{"compound": "lead(II) selenide", "system": "sheet", "method": "HSE03", "calculated band gap [eV]": 1.6}